DFT results

formula	case	functional	remark	result
bare TiN(100)	MoCl5 adsorbed on a full inhibitor layer of acetylacetone (enol) (bound by Hacac → C5H7O2* + ½ H2; 3.4 per nm²), 1.78 nm² cell	r²SCAN+rVV10	the adsorbed precursor is ionized, so this holds only at about one per cell	shortest distance from the molecule's Cl to an inhibitor's H 2.60 Å; height of the precursor's Mo above the undisturbed layer's top heavy atom 3.1 Å; net Bader charge of the adsorbed molecule -0.91 e
amorphous SiO2 with 4.1 OH/nm²	HfCl4 adsorbed on a full inhibitor layer of butylphosphonic acid (bound by BuPO3H2 + OH* → PC4H10O3* + H2O; 3.4 per nm²), 1.45 nm² supercell	r²SCAN+rVV10	one patch of a glass that a learned potential made; the slab has a lower form	shortest distance from the molecule's Cl to an inhibitor's H 2.11 Å; shortest distance from the molecule's Hf to an inhibitor's O 2.06 Å; height of the precursor's Hf above the undisturbed layer's top heavy atom -3.4 Å; net Bader charge of the adsorbed molecule -0.12 e
clean (111) surface of copper	HfCl4 adsorbed on a full inhibitor layer of hexanethiol (bound by HexSH → C6H13S* + ½ H2; 6.1 per nm²), less one molecule per cell,, 1.48 nm² supercell	r²SCAN+rVV10	-	shortest distance from the molecule's Cl to an inhibitor's H 2.91 Å; height of the precursor's Hf above the undisturbed layer's top heavy atom 1.6 Å; net Bader charge of the adsorbed molecule 0.01 e
amorphous Al2O3 with 7.2 OH per nm²	MoCl5 adsorbed on a full inhibitor layer of hexanethiol (bound by HexSH + OH* → C6H13S* + H2O; 4.5 per nm²), 1.11 nm² cell	r²SCAN+rVV10	one patch of a glass that a learned potential made; the adsorbed precursor has a lower state, perhaps behind a barrier; the slab has a lower form	shortest distance from the molecule's Cl to an inhibitor's H 2.80 Å; height of the precursor's Mo above the undisturbed layer's top heavy atom 0.9 Å; net Bader charge of the adsorbed molecule -0.12 e
bare Ru(0001)	dichlorobis(cyclopentadienyl)hafnium adsorbed on a full inhibitor layer of acetic acid (bound by AcOH → C2H3O2* + ½ H2; 7.6 per nm²), less one molecule per cell,, 1.57 nm² cell	r²SCAN+rVV10	-	shortest distance from the molecule's Cl to an inhibitor's H 2.54 Å; height of the precursor's Hf above the undisturbed layer's top heavy atom 3.4 Å; net Bader charge of the adsorbed molecule 0.02 e
amorphous Si3N4 with 4.3×10¹⁴ cm⁻² NH2 and 4.3×10¹⁴ cm⁻² NH	MoCl5 adsorbed on a full inhibitor layer of pinacolborane (bound by HBpin + H* → BC6H12O2* + H2; 1.7 per nm²), 1.16 nm² supercell	r²SCAN+rVV10	one patch of a glass that a learned potential made; the slab has a lower form	shortest distance from the molecule's Cl to an inhibitor's H 2.52 Å; height of the precursor's Mo above the undisturbed layer's top heavy atom -0.5 Å; net Bader charge of the adsorbed molecule -0.38 e
m-ZrO2(-111) hydroxylated with 4.5 bridging OH nm⁻²	MoCl5 adsorbed on a full inhibitor layer of trimethoxy(propyl)silane (bound by Si(nPr)(OMe)3 + H* → SiC5H13O2* + CH4O; 2.3 per nm²), 1.33 nm² supercell	r²SCAN+rVV10	-	shortest distance from the molecule's Cl to an inhibitor's H 2.73 Å; height of the precursor's Mo above the undisturbed layer's top heavy atom 1.6 Å; net Bader charge of the adsorbed molecule -0.05 e
clean (110) surface of molybdenum	MoCl5 adsorbed on a full inhibitor layer of imidazole (bound by imidazole → C3H3N2* + ½ H2; 5.9 per nm²), less one molecule per cell,, 1.54 nm² supercell	r²SCAN+rVV10	the adsorbed precursor is ionized, so this holds only at about one per cell	shortest distance from the molecule's Cl to an inhibitor's H 2.17 Å; height of the precursor's Mo above the undisturbed layer's top heavy atom 1.5 Å; net Bader charge of the adsorbed molecule -1.70 e